First-principles data

We ran r2SCAN meta-GGA on the (10-12) surface of NiAs-type TiSb (P63/mmc) and found that its surface energy per unit area is 1.1 J/m².